Calculated properties

When tellurium at the phosphorus position (site 2 of 3) in In6N2P3Sb [#6] (1-in-6 replacement) is calculated with optB88-vdW, the density of states within about 0.4 eV of the Fermi energy is 0.162 states/eV per atom.
When platinum at the copper position (site 1 of 3) in PdCu5 [#65] (1-in-30 replacement) is calculated with r2SCAN, the density of states within about 0.4 eV of the Fermi energy is 0.311 states/eV per atom.